First-principles data

[r2SCAN+rVV10] 2×1-reconstructed (100) face of silicon with each row consisting of identically oriented NH2–Si–Si–H dimers, band of the wag of NH2 bonded to Si (4 modes per cell) at the reacting site before the step N-H* + HfCl4 → N-HfCl3* + HCl, cell area 1.2 nm² (remark: not checked against measurements): IR band intensity per simulation cell (electric field along the surface normal) = 200 km/mol
[r2SCAN+rVV10] pristine Ir(111) slab, band of the antisymmetric C-H stretch of CH3 bonded to Al (2 modes per cell) at the reacting site before the step Cl* + AlMe2* → AlMe2Cl (earlier: AlMe2Cl monomer dissociates at its bond to Cl), cell area 1.0 nm² (remark: not checked against measurements): IR band intensity per simulation cell (electric field along the surface normal) = 0.3 km/mol
[r2SCAN+rVV10] hydroxylated α-cristobalite SiO2(101) (single silanols, 4.9 OH/nm²), band of the symmetric Si-C stretch of CH3 bonded to Si (mixed with the symmetric Si-O stretch of O bonded to two Si; one mode per cell) at the reacting site before the step O-SiMe3* + MgCp2 → O-Mg(C5H5)* + Si(C5H5)Me3 (earlier: SiMe3(NMe2) binds at O-H and loses NMe2 as HNMe2), cell area 1.6 nm² (remark: not checked against measurements; less sure, as it couples to atoms that were held): IR band intensity per simulation cell (electric field along the surface normal) = 5.9 km/mol
[rev-vdW-DF2] hydroxylated α-Al2O3(0001), with 15.3 bridging OH per nm², band of the bend of OH bonded to two Al (the 2nd highest in wavenumber of 4 such; one mode per cell) at the reacting site after the step O-SiMe3* + AlMe3 → O-AlMe2* + SiMe4 (earlier: SiMe3(NMe2) binds at O-H and loses NMe2 as HNMe2), 1.4 nm² cell (remark: not checked against measurements; the product may have lower forms): IR band intensity per simulation cell (electric field along the surface normal) = 30 km/mol